First-principles data

PBEsol predicts that YScAlN3 [Cm] (+3% [010] uniaxial strain) (remark: doubtful) has an electron band mass of 0.28 mₑ.
PBEsol predicts that Cd5SSe2Te2 [Imm2] has an electron band mass of 0.05 mₑ.
r²SCAN predicts that ZnHfO3 [R3c] has an electron band mass of 0.41 mₑ.
optB88-vdW gives ordered W0.5Mo0.5Te2 [P-6m2] (under biaxial strain of +1.5% in the (0001) plane, other dimensions fixed) an electron band mass of 0.81 mₑ.